## Lu3C4I2 (C2/m)
r2SCAN+rVV10 results
volume per atom: 19.4 Å^3/atom

## LiHg2InTe4 (I-42m)
r2SCAN+rVV10 results
volume per atom: 33.6 Å^3/atom

## Ge3F8 (P-1), no spin
r2SCAN results
volume per atom: 14.0 Å^3/atom

## K2HfP2 (Ibam)
r2SCAN+rVV10 results
volume per atom: 30.9 Å^3/atom

## PaPS (P2_1/c)
r2SCAN+rVV10 results
volume per atom: 23.8 Å^3/atom

## MgZn5O6 (P3m1)
r2SCAN results
volume per atom: 11.8 Å^3/atom

## NaTaW2S6 (P-62m)
r2SCAN results
volume per atom: 20.4 Å^3/atom

## (NO2)H4F5 (C2)
optB86b-vdW results
volume per atom: 11.0 Å^3/atom